DFT results

TiAgAl₂ (P3m1)
functional: PBE
remark: doubtful
intraband plasma frequency ω_p (E ∥ c): 3.285 eV

IrCuNiAl₃ (P4mm)
functional: PBEsol
remark: doubtful
intraband plasma frequency ω_p (E ∥ c): 3.188 eV

SrPb₂Si₂ (P3̄m1)
functional: PBEsol
remark: doubtful
intraband plasma frequency ω_p (E ∥ c): 1.731 eV
(ρλ)_c: 83.16 10⁻¹⁶ Ω m²

RhPtCu₂ (P4/mmm)
functional: PBEsol
intraband plasma frequency ω_p (E ∥ c): 5.939 eV
directionally averaged resistivity–mean free path product: 6.544 10⁻¹⁶ Ω m²
resistivity–mean free path product in the basal plane: 6.682 10⁻¹⁶ Ω m²
(ρλ)_c: 6.285 10⁻¹⁶ Ω m²

FeCo2Pd (P4mm)
functional: PBE
intraband plasma frequency ω_p (E ∥ c): 5.360 eV
directionally averaged resistivity–mean free path product: 7.727 10⁻¹⁶ Ω m²
resistivity–mean free path product in the basal plane: 6.389 10⁻¹⁶ Ω m²
(ρλ)_c: 13.30 10⁻¹⁶ Ω m²

CoAl2 (P-3m1)
functional: PBEsol
intraband plasma frequency ω_p (E ∥ c): 6.454 eV
directionally averaged resistivity–mean free path product: 8.674 10⁻¹⁶ Ω m²
resistivity–mean free path product in the basal plane: 9.354 10⁻¹⁶ Ω m²
(ρλ)_c: 7.573 10⁻¹⁶ Ω m²

NiRhCo₂ (R3̄m), with the lattice vectors of IrRhCo₂
functional: PBE
intraband plasma frequency ω_p (E ∥ c): 5.287 eV
directionally averaged resistivity–mean free path product: 5.875 10⁻¹⁶ Ω m²
resistivity–mean free path product in the basal plane: 5.239 10⁻¹⁶ Ω m²
(ρλ)_c: 7.755 10⁻¹⁶ Ω m²

Ru₂Pt (P3̄m1), with the lattice vectors of Ru₂Co
functional: PBE
remark: doubtful
intraband plasma frequency ω_p (E ∥ c): 6.520 eV

PtPdFe2 (P4mm)
functional: PBE
intraband plasma frequency ω_p (E ∥ c): 4.610 eV
directionally averaged resistivity–mean free path product: 9.523 10⁻¹⁶ Ω m²
resistivity–mean free path product in the basal plane: 7.655 10⁻¹⁶ Ω m²
(ρλ)_c: 18.60 10⁻¹⁶ Ω m²

CrNbCN (P4/mmm), on the lattice of TiNbCN
functional: PBE
intraband plasma frequency ω_p (E ∥ c): 5.334 eV
directionally averaged resistivity–mean free path product: 10.27 10⁻¹⁶ Ω m²
resistivity–mean free path product in the basal plane: 9.797 10⁻¹⁶ Ω m²
(ρλ)_c: 11.36 10⁻¹⁶ Ω m²

CoPt₂Cu (R3m)
functional: PBEsol
intraband plasma frequency ω_p (E ∥ c): 4.893 eV
directionally averaged resistivity–mean free path product: 7.121 10⁻¹⁶ Ω m²
resistivity–mean free path product in the basal plane: 5.825 10⁻¹⁶ Ω m²
(ρλ)_c: 12.84 10⁻¹⁶ Ω m²

Ni3Cu (P-6m2)
functional: PBEsol
intraband plasma frequency ω_p (E ∥ c): 5.007 eV
directionally averaged resistivity–mean free path product: 6.378 10⁻¹⁶ Ω m²
resistivity–mean free path product in the basal plane: 5.748 10⁻¹⁶ Ω m²
(ρλ)_c: 8.171 10⁻¹⁶ Ω m²

CoNi₂Cu (P6̄m2)
functional: PBE
intraband plasma frequency ω_p (E ∥ c): 5.941 eV
directionally averaged resistivity–mean free path product: 6.013 10⁻¹⁶ Ω m²
resistivity–mean free path product in the basal plane: 5.723 10⁻¹⁶ Ω m²
(ρλ)_c: 6.690 10⁻¹⁶ Ω m²

TiCo₃ (I4/mmm)
functional: PBEsol
intraband plasma frequency ω_p (E ∥ c): 4.484 eV
directionally averaged resistivity–mean free path product: 7.181 10⁻¹⁶ Ω m²
resistivity–mean free path product in the basal plane: 7.136 10⁻¹⁶ Ω m²
(ρλ)_c: 7.273 10⁻¹⁶ Ω m²

Ta₂MoCN₂ (P6̄m2)
functional: PBEsol
remark: doubtful
intraband plasma frequency ω_p (E ∥ c): 0.943 eV
(ρλ)_c: 159.7 10⁻¹⁶ Ω m²